Calculated properties

TeSe5(100) surface (space group C2), 21.0 Å film; PBEsol; electron affinity (EA): 5.04 eV
In3PAsSb(010) surface (space group Cm), 6.6 Å film; PBE; electron affinity (EA): 4.39 eV
HfZrS4 (space group C2/m), sheet, 1 layer; r2SCAN+D3(BJ); electron affinity (EA): 5.21 eV
wurtzite CdS (space group P63mc), (10-10) surface, 10.9 Å film; HSE06@PBE; electron affinity (EA): 4.31 eV; vs experiment: CdS (P63mc): electron affinity = 4.5 eV